{"compound": "fcc Al", "system": "Sn_{Al}, 1 out of 27", "method": "r2SCAN meta-GGA", "D(E) averaged from about 0.4 eV below to about 0.4 eV above EF [states/eV per atom]": 0.419}
{"compound": "V2MoRu", "space_group": "Fm-3m", "system": "neutral Mo vacancy, 32-atom cell", "method": "r2SCAN meta-GGA", "D(E) averaged from about 0.4 eV below to about 0.4 eV above EF [states/eV per atom]": 0.571}